Simulation summary

Hf₂ZnN (Cmcm) was studied in r2SCAN meta-GGA, where its E_f equals -1.1 eV per atom. Within Boltzmann equation in the hybrid HSE06, Y₆Pt₂C (P2₁/c) is found to have a fractional contribution of the wave-like channel to κph at T = 300 K (BTE, HSE06 force constants) of 16.11 % and a mean frequency-normalised phonon linewidth at 300 K from HSE06 Boltzmann transport of 2.94 %. Within Boltzmann equation in r2SCAN+rVV10, with S's mass set to 79, Ca2TeS (R3m) (temperature: 300, grain: 20, mass of: S, mass: 79.0) is found to have an average lattice thermal conductivity at 300 K for a grain size of 20 nm (BTE, r2SCAN, atomic mass of one element modified) of 1.46 W/(m·K). Zr₄N₃ (R3̄m) was studied in r2SCAN meta-GGA (remark: the magnetic order is undecided), where its maximum local moment m_max equals 0.11 μ_B, its μ_0M_s equals 0.08 T, its absolute spin polarisation at the Fermi level equals 14 % and its energy of the lowest non-ferromagnetic order relative to the ferromagnetic state equals 3 meV per magnetic atom. LiCa2CuN2 (P42/mnm) was studied in r2SCAN+rVV10, where its atomic volume equals 15 A^3/atom. Within r2SCAN meta-GGA, Li₂PdO₃ (C2/m) is found to have a volumetric mass density of 5.18 g/cm³, a formation energy ΔEcp relative to the most competing phases of -82 meV per atom and a cohesion energy of 4.07 eV per atom. Ge₂TeS₂ (Cc) was studied in r2SCAN+rVV10, where its lowest zone-center optical phonon frequency equals 40 cm^-1, its maximum zone-center phonon frequency with LO-TO splitting equals 417 cm^-1 and its mean polar phonon frequency equals 143 cm^-1. Within HSE06 hybrid DFT, LaBiO₄ (C2/c) is found to have a theoretical smallest valence-to-conduction band separation at the same k-point of 2.73 eV, a theoretical band gap with SOC of 2.72 eV, a volumetric mass density of 7.74 g/cm³ and a formation energy ΔEcp relative to the most competing phases of 36 meV per atom.